Calculated properties

With LAK + Boltzmann transport with a constant relaxation time, we obtain for SrIrIn2 (Cmcm) (r2SCAN structure, axes a < c < b) (remark: the same calculation in r2SCAN missed its lab check on Hall coefficients for a constant mean free path; the mean Hall coefficient's sign depends on the scattering that is assumed; so anisotropic that a polycrystal's value can lie far from the mean) an ordinary R_H at 295 K (H ∥ a, low-field limit, negative if electron-like) of -1.33 ×10⁻¹⁰ m³/C, a weak-field ordinary Hall coefficient at 295 K with the magnetic field along the b axis of 1.79 ×10⁻¹⁰ m³/C, an ordinary weak-field Hall coefficient at 295 K with the field along the c axis (negative for electron-like carriers) of 1.47 ×10⁻¹⁰ m³/C and an ordinary Hall coefficient R_0 in the weak-field limit at 295 K, averaged over directions (negative for electron-like carriers) of 0.645 ×10⁻¹⁰ m³/C.

Calculations on the reaction O2* → 2 O* on Ru(0001) precovered with 2.9 tmm per nm² (1.02 nm² cell, tmm: trimethylenemethane) with r²SCAN+rVV10//rev-vdW-DF2 (remark: not checked against measurements; an adsorbed state may be short-lived) yield a Δ_rE for separately adsorbed species of -3.76 eV.

Calculations on the band of the rock of CH3 bonded to N (mixed with the antisymmetric deformation of CH3 bonded to N; the highest in wavenumber of 3 such; 2 modes per cell) at the reacting site after the step N-H* + SiMe2(NMe2)2 → N-SiMe(NMe2)2* + CH4 on β-Si3N4(0001) with 6.0 NH2 and 6.0 NH per nm² (1.5 nm² cell) with r²SCAN+rVV10 (remark: such values missed their lab check in r2SCAN+rVV10; the product may have lower forms) yield an intensity-weighted band centre (harmonic) of 1302 cm^-1.

With RPBE//rev-vdW-DF2, we obtain for SiHOH/MoSi2(110) (tetragonal phase, Mo/Si-terminated) (remark: the same calculation in rev-vdW-DF2 missed its lab check) a formation energy referenced to gas-phase H2O, SiH4 and H2 of -1.13 eV.